{"formula": "orthorhombic BaBi2Ta2O9", "sg": "Fmm2, orthorhombic", "xc": "HSE06", "magnetic moment [μB/atom]": 0.0}
{"formula": "monoclinic LiSc3S4", "sg": "C2/m, monoclinic", "xc": "r²SCAN", "magnetic moment [μB/atom]": 0.0}
{"formula": "hexagonal BaErCd4", "sg": "P6/mmm, hexagonal", "xc": "r²SCAN", "remark": "4f moments left out", "magnetic moment [μB/atom]": 0.0}
{"formula": "monoclinic CaV3O8", "sg": "C2/m, monoclinic", "xc": "r²SCANh", "remark": "the magnetic order is undecided", "magnetic moment [μB/atom]": 0.1}
{"formula": "hexagonal HfFe6Ge6", "sg": "P6/mmm, hexagonal", "xc": "r²SCAN", "magnetic moment [μB/atom]": 0.0}
{"formula": "orthorhombic CsPd2Sb", "sg": "Pmmn, orthorhombic", "xc": "r²SCAN+rVV10", "magnetic moment [μB/atom]": 0.0}
{"formula": "BaSI", "sg": "Immm", "xc": "r²SCAN+rVV10", "magnetic moment [μB/atom]": 0.0}
{"formula": "trigonal KSn2Se3", "sg": "P-3m1, trigonal", "xc": "r²SCAN+rVV10", "magnetic moment [μB/atom]": 0.0}
{"formula": "orthorhombic Mg2Pd6P", "sg": "Immm, orthorhombic", "xc": "r²SCAN", "magnetic moment [μB/atom]": 0.0}
{"formula": "hexagonal Mg4MnB10", "sg": "P6/mmm, hexagonal", "xc": "r²SCAN", "remark": "the magnetic order is undecided", "magnetic moment [μB/atom]": 0.0}
{"formula": "tetragonal BaAuIn2Sn", "sg": "I4mm, tetragonal", "xc": "r²SCAN+rVV10", "magnetic moment [μB/atom]": 0.0}
{"formula": "CaYIn", "sg": "P63/mmc", "xc": "r²SCAN", "magnetic moment [μB/atom]": 0.0}
{"formula": "hexagonal MgFe6Ge6", "sg": "P6/mmm, hexagonal", "xc": "r²SCAN", "magnetic moment [μB/atom]": 0.0}
{"formula": "orthorhombic MgB2C2", "sg": "Pnnm, orthorhombic", "xc": "r²SCAN+rVV10", "magnetic moment [μB/atom]": 0.0}
{"formula": "orthorhombic Zr3WN6", "sg": "Iba2, orthorhombic", "xc": "r²SCAN", "magnetic moment [μB/atom]": 0.0}
{"formula": "BaPtGaSn2", "sg": "I4mm", "xc": "r²SCAN", "magnetic moment [μB/atom]": 0.0}
{"formula": "YBi3O6", "sg": "R-3", "xc": "r²SCAN", "magnetic moment [μB/atom]": 0.0}
{"formula": "orthorhombic CuMnVO4", "sg": "Cmcm, orthorhombic", "xc": "HSE06", "magnetic moment [μB/atom]": 0.0}
{"formula": "In2SbP", "sg": "I-42d", "xc": "r²SCAN+rVV10", "magnetic moment [μB/atom]": 0.0}
{"formula": "hexagonal Hf4GaC3", "sg": "P6_3/mmc, hexagonal", "xc": "r²SCAN", "magnetic moment [μB/atom]": 0.0}
{"formula": "hexagonal UHTe", "sg": "P-6m2, hexagonal", "xc": "r²SCAN", "remark": "the magnetic order is undecided", "magnetic moment [μB/atom]": 1.0}
{"formula": "orthorhombic Sr2FeO3", "sg": "Immm, orthorhombic", "xc": "r²SCAN", "magnetic moment [μB/atom]": 0.0}
{"formula": "CaTi2O5", "sg": "Cmcm", "xc": "r²SCAN", "magnetic moment [μB/atom]": 0.0}
{"formula": "tetragonal Zr4TaN4", "sg": "I4/m, tetragonal", "xc": "r²SCAN", "magnetic moment [μB/atom]": 0.0}
{"formula": "Na4TiO4", "sg": "P-1", "xc": "HSE06", "magnetic moment [μB/atom]": 0.0}
{"formula": "PdVO4", "sg": "I41md", "xc": "r²SCAN", "magnetic moment [μB/atom]": 0.0}
{"formula": "stannite-type CuZn2InSe4", "xc": "r²SCAN+rVV10", "magnetic moment [μB/atom]": 0.0}
{"formula": "monoclinic Ag3ZnF6", "sg": "P2_1/c, monoclinic", "xc": "r²SCAN", "remark": "the magnetic order is undecided", "magnetic moment [μB/atom]": 0.1}
{"formula": "BaCaHf2O6", "sg": "I4mm", "xc": "r²SCAN+rVV10", "magnetic moment [μB/atom]": 0.0}
{"formula": "rhombohedral NiCu6Zn12", "sg": "R-3, rhombohedral", "xc": "r²SCAN+rVV10", "magnetic moment [μB/atom]": 0.0}
{"formula": "Na3V3O8", "sg": "C2/c", "xc": "r²SCAN+U", "magnetic moment [μB/atom]": 0.0}
{"formula": "orthorhombic TiGeO4", "sg": "Cmmm, orthorhombic", "xc": "r²SCAN+U+rVV10", "magnetic moment [μB/atom]": 0.0}